{"compound": "GaAl3P4", "space_group": "P-43m", "system": "C on Ga's site, an ordered alloy", "method": "r²SCAN", "d_min(C–P), q = +1 [Å]": 1.97, "carbon displacement from the lattice site in the +1 charge state [Å]": 0.02, "d_min(C–P), q = 0 [Å]": 2.03, "carbon displacement from the lattice site in the 0 charge state [Å]": 0.01, "d_min(C–P), q = -1 [Å]": 1.84, "carbon displacement from the lattice site in the -1 charge state [Å]": 0.86}